First-principles data

crystal & space group & theory & remark & result \\
\hline
Zr$_{4}$Hg & C2/m & DFT-r2SCAN & - & formation energy per atom -0.1 eV/atom \\
URuIn$_{5}$ & P4/mmm & DFT-PBEsol & not the ground state & calculated bandgap energy 0.0 eV \\
Ti$_{3}$Pt$_{2}$Ni & P2$_{1}$/m & DFT-r2SCAN & doubtful: it relaxed to a cell whose proportions differ from the given one's by over 8% & bulk modulus 166 GPa \\
Nb5Te4 & I4/m & DFT (LDA) & - & calculated bandgap energy 0.0 eV \\